Computed values

ZnO(10-10) (wurtzite), fluorinated, 11.9 F per square nanometre, surface Zn atom (bonded to 2 O and 2 F, and to O of the adsorbate; 1.0 Å below the adsorbate-free surface's top heavy atom) beside intact adsorbed RuO4, adsorption density 0.75 nm⁻²
functional: r2SCAN ΔSCF on r2SCAN+rVV10 geometries
remark: its lab check passed, but had no case like this; the surface is metastable, as it has a lower form; its calibration, in a metal, may not carry over
EB(Zn 2p3/2) (adsorbate-free surface E_vac = 0, calibrated to one experimental line): 1028.04 eV